BaPd<sub>5</sub> in P6/mmm by r2SCAN with the coupling to phonons -> electronic heat capacity coefficient calculated with r2SCAN, after any correction for spin-orbit interaction 17.58 mJ/(mol K²)